crystal	case	theory	remark	binding energy (positive if bound) relative to interstitial H 4.8 Å into the GaN (Fermi level at the CBM of GaN) [eV]
N vacancy with added H near the interface of SiO$_2$ on the polar faces of GaN	N-face GaN(000$\bar{1}$)/SiO$_2$, interface no. 2, 5.9 Å on the GaN side	r2SCAN	one site in one model; not checked against measurements	1.97